Calculations on a (10-10)-oriented surface of rhombohedral Pd2NiAu (space group R-3m) (6.4 Å thick) with DFT (LDA) yield a density of electronic states g(E) within roughly 0.2 eV on either side of the Fermi level of 1.514 states/eV per atom, a DOS spin polarization near EF of -64.62 % and a maximum atom-resolved spin moment of 0.917 Bohr magnetons.

With rev-vdW-DF2, we obtain for a free-standing 2D crystal of trigonal zinc perrhenate (space group P-3m1) (1 ML) a ΔHf of -1.6 eV per atom.

With DFT-r2SCAN, we obtain for a (11-20)-oriented surface of trigonal AlNbCN (space group P3m1) (6.4 Å thick) a calculated bandgap of 0.4 eV.

With DFT-r2SCAN, we obtain for VRh5 (space group Amm2) a density of electronic states g(E) within roughly 0.4 eV on either side of the Fermi level of 1.099 states/eV per atom.

With DFT-r2SCAN, we obtain for cubic TiMo2Al (space group F-43m) an average volume per atom of 16 Å³ per atom.

Calculations on a neutral Ru vacancy defect (8-fold site) in rhombohedral Ru2CoNi2Al3 (space group R3m) (32-atom cell, chemical potentials of the pure elements) with N12 (remark: doubtful: it includes the strain energy of another functional's geometry) yield a defect formation energy of 1.4 eV.

With DFT-PBEsol, we obtain for tetragonal La3Fe2B2N3 (space group I4/mmm) (remark: without LO-TO splitting) an ω_max(Γ) of 950 cm-1.

Calculations on W substituting for Ge in rhombohedral GeAs2Te4 (space group R-3m) (sublattice concentration 1/4) with r2SCAN+rVV10 (remark: doubtful) yield a substitution energy of 1.9 eV.

With DFT (LDA), we obtain for Ge substituting for As in rhombohedral KLi2As (space group R-3m) (sublattice concentration 1/16) a calculated occupied-unoccupied gap of 0.000 eV.

With DFT-PBEsol, we obtain for substitutional Ag in gold (dopant: Ag, 6.25%) a density of electronic states g(E) within roughly 0.4 eV on either side of the Fermi level of 0.285 states/eV per atom.

Calculations on a (100)-oriented surface of monoclinic La3IrPt2 (space group C2/m) (6.9 Å thick) with DFT-r2SCAN (remark: doubtful) yield a density of electronic states g(E) within roughly 0.2 eV on either side of the Fermi level of 0.605 states/eV per atom.

Calculations on a (100)-oriented surface of orthorhombic Ag2SiS3 (space group Cmc21) (17.1 Å thick) with HSE12s (remark: doubtful: it includes the strain energy of another functional's geometry) yield a surface energy γ of 0.1 J/m2.

With DFT-PBEsol, we obtain for Ag substituting for Sb in chalcostibite copper antimony disulfide (sublattice concentration 1/8) a substitution energy of 1.1 eV.

With DFT-PBEsol, we obtain for tetragonal CaAgCu4 (space group I-4m2) a bulk modulus of 105 GPa.

With N12-SX, we obtain for a (100)-oriented surface of tetragonal Cs2MgSnTe4 (space group I-42m) (13.6 Å thick) an electron affinity χ of 3.4 eV.

With DFT-r2SCAN, we obtain for a (110)-oriented surface of tetragonal NbNi2Al3 (space group P4/mmm) (8.1 Å thick) a mean nearest-neighbour distance of 2.488 Å, a slab thickness between the outermost nuclei of 6.229 Å and a closest atom–atom distance of 2.386 Å.

Calculations on the (010) surface of Hf4Zr3Ti (space group Pmn21) (12.6 Å film) with SevenNet-l3i5 (machine-learned potential) yield a surface energy γ of 1.3 J/m2.

Calculations on a (110)-oriented surface of cubic NiAlGe (space group F-43m) (3.9 Å thick) with MACE-MPA-0 (machine-learned potential) yield a surface energy γ of 1.2 J/m2.

With DFT-r2SCAN, we obtain for orthorhombic KCuS (space group Pnma) an average volume per atom of 29 Å³ per atom.

Calculations on BaMgAu2Al2 (space group P-3m1) with DFT-HSE06 yield a density of electronic states g(E) within roughly 0.4 eV on either side of the Fermi level of 0.353 states/eV per atom.

Calculations on Hf substituting for La (next to 1 Bi, 2 Ge and 3 Te) in monoclinic La4GeBiTe2 (space group P2/m) (sublattice concentration 1/16) with rev-vdW-DF2 yield a density of electronic states g(E) within roughly 0.4 eV on either side of the Fermi level of 0.347 states/eV per atom.

With DFT-PBEsol, we obtain for a (001)-oriented surface of tetragonal W3Cr2 (space group P4/mmm) (7.6 Å thick) a vacuum work function of 4.5 eV.

Calculations on Cu substituting for Ru in tetragonal MoRu4Al3 (space group I4/mmm) (sublattice concentration 1/16) with DFT-HSE06 (remark: doubtful) yield a substitution energy of 1.1 eV.

Calculations on Ga substituting for Co in inverse Heusler Fe2CoGe (sublattice concentration 1/8) with rVV10 (remark: doubtful: it includes the strain energy of another functional's geometry) yield a substitution energy of 1.5 eV.

Calculations on a (010)-oriented surface of monoclinic Ti2W (space group P21/m) (4.5 Å thick) with DFT-HSE06 yield a vacuum work function of 4.4 eV.

Calculations on a film with its surfaces parallel to the (100) planes of V2MnPd8 (≈13-Å-thick layer with the outermost Pd substituted by Ag, indices in the ordered crystal's lattice basis) with HSE12s yield a total magnetic moment per atom of 0.9 μB per atom.

With DFT-r2SCAN, we obtain for tetragonal Al2SnTe (space group I-42d) a bulk modulus of 47 GPa.

With DFT-PBEsol, we obtain for Fe substituting for Cr (site 1 of 2) in Cr4BiSe8 (space group R-3m) (1 in 8) a density of electronic states g(E) within roughly 0.4 eV on either side of the Fermi level of 0.599 states/eV per atom, a DOS spin polarization near EF of 39.22 %, a total spin magnetic moment of the cell of 22.49 Bohr magnetons and a maximum atom-resolved spin moment of 2.950 Bohr magnetons.

With DFT (LDA), we obtain for monoclinic Ga5BAs6 (space group Pm) an average volume per atom of 21 Å³ per atom.

Calculations on AgCu9 (space group Pmmm) with r2SCAN+rVV10 yield a ΔHf of 0.0 eV per atom.

Calculations on a neutral Mg-on-Ag antisite in Ba4MgAg2 (space group P63/mmc) (42-atom cell) with DFT-r2SCAN (remark: doubtful: the result may have an error that comes from the set-up or the analysis) yield a mean outward relaxation of the nearest neighbours around the defect of 0.035 Å.

Calculations on a neutral Ga vacancy defect (site 1 of 8) in triclinic Ga8Se3S5 (space group P1) (32-atom cell, chemical potentials of the pure elements) with PBEsol+D3 (remark: doubtful: it includes the strain energy of another functional's geometry) yield a defect formation energy of 3.6 eV.